Simulation summary

DFT-r2SCAN run on ordered Ga0.875Al0.125As (F-43m), K interstitial (K(i)), ordered alloy finished: Bader charge of the K atom (defect charge +1) = 0.61 e